[RPBE] a single Cu adatom on Cu(100) with Co in a quarter of its top layer (remark: the same calculation in r2SCAN+rVV10 missed its lab check on metal adatoms; the added element's arrangement is assumed): E_ads (vs. isolated atom, negative = bound) = -2.583 eV
[RPBE] Ti adatom on Al(111) (remark: the same calculation in r2SCAN+rVV10 missed its lab check on metal adatoms): E_ads (vs. isolated atom, negative = bound) = -2.966 eV